| Formula | Case | Theory | Remark | Result |
|---|---|---|---|---|
| gaseous Ni(NH2) | name: amidonickel | ωB97M-V//ωB97X-D3(BJ) | not checked against measurements | IE_v 7.55 eV; electron affinity (vertical) 0.58 eV |
| gaseous SnF2(NH2)2 | name: diamidodifluorotin | CCSD(T)//ωB97X-D3(BJ) | not checked against measurements | IE_v 10.87 eV; IE_ad 9.73 eV; electron affinity (vertical) 0.21 eV; adiabatic electron affinity 1.09 eV; vertical detachment energy of the anion 2.63 eV |
| gaseous ScBr2(NH2) | name: amidodibromoscandium | CCSD(T)//ωB97X-D3(BJ) | not checked against measurements | IE_v 10.24 eV; IE_ad 9.46 eV; electron affinity (vertical) 0.98 eV; adiabatic electron affinity 1.20 eV; vertical detachment energy of the anion 1.39 eV |
| gaseous SiH(NHMe) | name: hydrido(methylamido)silicon | B2GP-PLYP-D3(BJ)//ωB97X-D3(BJ) | not checked against measurements | IE_v 8.55 eV; IE_ad 8.12 eV |
| gaseous Mn(OAc) | name: (acetato)manganese | PBE0-D3(BJ)//ωB97X-D3(BJ) | not checked against measurements | IE_v 7.30 eV; IE_ad 7.05 eV; electron affinity (vertical) 0.55 eV; adiabatic electron affinity 0.64 eV; vertical detachment energy of the anion 1.02 eV |
| gaseous ZnH(OEt) | name: ethoxohydridozinc | r2SCAN-D4//ωB97X-D3(BJ) | not checked against measurements | IE_v 9.32 eV; IE_ad 8.97 eV |
| gaseous Se(NH2)(OiPr) | name: amido(isopropoxo)selenium | r2SCAN-D4//ωB97X-D3(BJ) | not checked against measurements | IE_v 8.40 eV; adiabatic electron affinity 0.55 eV; vertical detachment energy of the anion 2.06 eV |
| gaseous RuMe(CO)2 | name: dicarbonyl(methyl)ruthenium | B2GP-PLYP-D3(BJ)//ωB97X-D3(BJ) | not checked against measurements | IE_v 8.88 eV; IE_ad 7.16 eV; electron affinity (vertical) 2.12 eV; adiabatic electron affinity 2.41 eV; vertical detachment energy of the anion 2.61 eV |
| gaseous Ru(CO)3(PH3) | name: tricarbonyl(phosphine)ruthenium | r2SCAN-D4//ωB97X-D3(BJ) | not checked against measurements | IE_v 7.90 eV; IE_ad 7.13 eV; electron affinity (vertical) 0.98 eV; adiabatic electron affinity 1.63 eV; vertical detachment energy of the anion 2.50 eV |
| gaseous ReH4 | name: rhenium tetrahydride | B2GP-PLYP-D3(BJ)//ωB97X-D3(BJ) | not checked against measurements | IE_v 8.12 eV; IE_ad 8.15 eV; electron affinity (vertical) 1.25 eV; adiabatic electron affinity 1.34 eV |
| gaseous Pt(PMe3) | name: (trimethylphosphine)platinum | B2GP-PLYP-D3(BJ)//ωB97X-D3(BJ) | not checked against measurements | IE_v 7.27 eV; IE_ad 7.07 eV |
| gaseous Ti(MeCp)Br3 | name: tribromo(methylcyclopentadienyl)titanium | ωB97M-V//ωB97X-D3(BJ) | not checked against measurements | IE_v 9.25 eV; IE_ad 8.89 eV; electron affinity (vertical) 2.09 eV; adiabatic electron affinity 2.58 eV; vertical detachment energy of the anion 2.83 eV |
| gaseous TeMe(SMe) | name: (methanethiolato)(methyl)tellurium | r2SCAN-D4//ωB97X-D3(BJ) | not checked against measurements | IE_v 8.00 eV; IE_ad 7.47 eV; adiabatic electron affinity 0.71 eV; vertical detachment energy of the anion 1.54 eV |
| gaseous SiMe2(NC4H8) | name: dimethyl(pyrrolidino)silicon | PBE0-D3(BJ)//ωB97X-D3(BJ) | not checked against measurements | IE_v 6.38 eV; IE_ad 5.34 eV; electron affinity (vertical) 0.15 eV; adiabatic electron affinity 0.70 eV; vertical detachment energy of the anion 1.48 eV |
| gaseous AlMe(PH3) | name: methyl(phosphine)aluminium | ωB97M-V//ωB97X-D3(BJ) | not checked against measurements | IE_v 7.13 eV; IE_ad 6.75 eV |
| gaseous InMe2(StBu) | name: (tert-butanethiolato)dimethylindium | ωB97M-V//ωB97X-D3(BJ) | not checked against measurements | IE_v 8.40 eV; IE_ad 7.84 eV; adiabatic electron affinity 0.57 eV; vertical detachment energy of the anion 1.43 eV |
| gaseous SnBr3I | name: tribromoiodotin | B2GP-PLYP-D3(BJ)//ωB97X-D3(BJ) | not checked against measurements | IE_v 10.10 eV; IE_ad 9.71 eV; adiabatic electron affinity 2.67 eV |
| gaseous SiCpF2 | name: (cyclopentadienyl)difluorosilicon | CCSD(T)//ωB97X-D3(BJ) | not checked against measurements | IE_v 8.82 eV; AIE (cation rearranges) 6.70 eV; electron affinity (vertical) 1.27 eV; EA (adiabatic, to the rearranged anion) 2.22 eV; VDE of the anion after isomerisation 3.07 eV |
| gaseous Al(GeH3)Cl2 | name: dichloro(germyl)aluminium | PBE0-D3(BJ)//ωB97X-D3(BJ) | not checked against measurements | IE_v 10.17 eV; IE_ad 9.29 eV; electron affinity (vertical) 0.35 eV; adiabatic electron affinity 1.37 eV; vertical detachment energy of the anion 2.33 eV |
| gaseous MoCl(CO)2 | name: dicarbonylchloromolybdenum | ωB97M-V//ωB97X-D3(BJ) | not checked against measurements; a ground state's spin is unsure | IE_v 8.42 eV; IE_ad 7.79 eV; electron affinity (vertical) 1.93 eV; adiabatic electron affinity 2.27 eV |
| gaseous SiF3(NEt2) | name: (diethylamino)trifluorosilane | B2GP-PLYP-D3(BJ)//ωB97X-D3(BJ) | not checked against measurements | IE_v 9.24 eV; IE_ad 8.68 eV |
| gaseous MoCpMe(CO) | name: carbonyl(cyclopentadienyl)(methyl)molybdenum | B2GP-PLYP-D3(BJ)//ωB97X-D3(BJ) | not checked against measurements; a ground state's spin is unsure | IE_v 7.08 eV; IE_ad 6.14 eV; electron affinity (vertical) 1.25 eV; adiabatic electron affinity 1.48 eV |
| gaseous OsO2Cl2 | name: dichlorodioxoosmium | r2SCAN-D4//ωB97X-D3(BJ) | not checked against measurements | IE_v 9.59 eV; IE_ad 9.31 eV; electron affinity (vertical) 2.18 eV; adiabatic electron affinity 2.71 eV; vertical detachment energy of the anion 2.90 eV |
| gaseous AuCl(N2) | name: chloro(dinitrogen)gold | B2GP-PLYP-D3(BJ)//ωB97X-D3(BJ) | not checked against measurements | IE_v 10.16 eV; IE_ad 10.16 eV; electron affinity (vertical) 0.02 eV; adiabatic electron affinity (AEA) with the anion as a loose complex of fragments 0.93 eV; anion vertical detachment energy (anion consists of loosely bound fragments) 2.42 eV |